We ran band alignment in G0W0 (on r²SCAN's bands) on the Mg<sub>3</sub>TiO<sub>8</sub>B<sub>2</sub> (100) surface (No. 26) (remark: a learned potential puts a cut that couldn't be used 0.20 J/m² lower) and found that its ionisation energy by G0W0 at the most stable face is 7.52 eV and its electron affinity by G0W0 at the most stable face is 2.18 eV.

When the (101) surface of K3Ta(O2)4 (I-42m) is calculated with band alignment in G0W0 (on r²SCAN's bands), the ionisation energy by G0W0 at the most stable face is 6.32 eV and the electron affinity by G0W0 at the most stable face is -0.50 eV.

We ran band alignment in G0W0 (on r²SCAN's bands) on the Cs<sub>2</sub>TeO<sub>2</sub>F<sub>4</sub> (001) surface (No. 12) (remark: about 0.9 eV more on a face of like energy) and found that its ionisation energy by G0W0 at the most stable face is 8.09 eV and its electron affinity by G0W0 is 1.16 eV.

When the AlZnSbTe (11-20) surface (No. 160) is calculated with band alignment in G0W0 (on r²SCAN's bands), the ionisation energy by G0W0 at the most stable face is 5.85 eV and the electron affinity by G0W0 is 3.57 eV.

We ran band alignment in G0W0 (on r²SCAN's bands) on the (112) surface plane of Lu<sub>4</sub>Hf<sub>3</sub>O<sub>12</sub> (lutetium hafnium oxide) (No. 2) and found that its ionisation energy by G0W0 at the most stable face is 8.05 eV and its electron affinity by G0W0 at the most stable face is 1.31 eV.

When HoCl2F(100) (C2/c, #15) is calculated with band alignment in G0W0 (on r²SCAN's bands) (remark: 4f levels left out), the ionisation energy by G0W0 at the most stable face is 9.99 eV and the electron affinity by G0W0 at the most stable face is 1.94 eV.

We ran band alignment in G0W0 (on r²SCAN's bands) on the wurtzite MgS (10-10) surface and found that its ionisation energy by G0W0 at the most stable face is 8.15 eV and its electron affinity by G0W0 is 2.53 eV.

When the TaOI<sub>2</sub> (100) surface (No. 12) is calculated with band alignment in G0W0 (on r²SCAN's bands), the ionisation energy by G0W0 at the most stable face is 5.91 eV and the electron affinity by G0W0 is 4.10 eV.